[r2SCAN] amorphous GaZnO_x (Ga/Zn = 2/1), O atom (bonded to 1 Ga and 2 Zn; 3.89 Å from the defect) at an O vacancy with two H 3.4 and 5.8 Å away (charge +2; as one H on metal and a hydroxyl; the missing O was bonded to 2 Ga and 1 Zn; the metals nearest to the vacant site are Ga at 1.7 Å, Ga at 2.0 Å, Zn at 2.2 Å, Ga at 3.3 Å and Zn at 3.4 Å) (remark: not checked against measurements; a learned potential made the glass; includes a lasting rearrangement of the glass; without the cell's charged background, about 0.2 eV higher per unit of positive charge; with the core hole its sign may differ): initial-state contribution to the O 1s binding energy shift from the average over O atoms in the defect-free film = -0.16 eV, O 1s binding energy shift in the initial-state approximation, relative to the same atom without the defect = 0.35 eV
[r2SCAN] amorphous GaZnO_x (Ga/Zn = 5/1), O atom (bonded to 2 Ga and 1 Zn; 2.88 Å from the defect) at an O vacancy holding two H (charge 0; as two H on metals; the missing O was bonded to 3 Ga; nearest metals Ga at 1.8 Å, Ga at 2.1 Å, Ga at 2.2 Å, Ga at 3.1 Å and Zn at 3.4 Å) (remark: not checked against measurements; a learned potential made the glass; with the core hole its sign may differ): initial-state contribution to the O 1s binding energy shift from the average over O atoms in the defect-free film = -0.42 eV, O 1s binding energy shift in the initial-state approximation, relative to the same atom without the defect = 0.09 eV